| Crystal | Space group | Theory | Remark | Result |
|---|---|---|---|---|
| Mg4OsN4 | P-43m | GGA-PBEsol | doubtful | total magnetic moment per atom 0.20 μ_B/atom |
| HfSi₅N₈ | I4̄ | GFN1-xTB (tight binding) | - | me* 4.35 mₑ |